Calculated properties

Calculations on TiCoRuGa [F-43m] with the RPA on formation and cohesion (on PBE's orbitals) yield a RPA atomization energy per atom of 5.07 eV/atom and a formation energy E$_{f}$ at the RPA level of -0.62 eV/atom.
Calculations on chalcopyrite CuBS$_{2}$ with an optimally tuned hybrid (PBE-based) yield a short-range HFX fraction α$_{SR}$ (tuned) of 24.6 % and a quadratic spread of the Wannier function used to tune the functional of 3.68 Å².